DFT results

TiNbSi2As2 (space group P4mm) by AM05 -> density of states within about 0.4 eV of the Fermi level 0.313 states/eV per atom
In2Ga2Se3Te (space group Pm) by r2SCAN+D3(BJ) -> formation energy -0.57 eV per atom